Simulation summary

Formula & System & Method & Remark & Length of the new Ge-Cl bond in the product (shorter of two) [Å] & Length of the new Ge-Cl bond in the product (longer of two) [Å] \\
\hline
Cl-terminated Si$_{0.5}$Ge$_{0.5}$(100)-(2×1) with one Cl per dimer atom & etch step (*Ge)(*Si)GeCl2 + Cl2(g) → (*Si)GeCl3 + *GeCl (Cl2 breaking the Ge-Ge back bond; once the site has reacted with 1 Cl2), at the Ge that starts bonded to Cl at 2.18, Cl at 2.27, Si at 2.44 and Ge at 2.52 Å, whose 2.52 Å bond breaks, 1.22 nm² cell & r2SCAN+rVV10 & includes the strain of a crowded layer; one random arrangement of the alloy & 2.18 & 2.24 \\